Computed values

Q: What does DD-PBE0 on HSE06 geometries give for a vacancy of Si next to interstitial O in diamond cubic Si (Fd-3m) (charge +1, spin 1/2, about C2v symmetry, nucleus: Si with 3 Si at 2.32 to 2.33 Å, with the most spin, mean of 2 alike) (remark: the isotropic part lacks core polarization)?
A: The isotropic ²⁹Si hyperfine coupling a is -52.9 MHz and the axial ²⁹Si hyperfine coupling b (A∥ = a + 2b) is -30.9 MHz.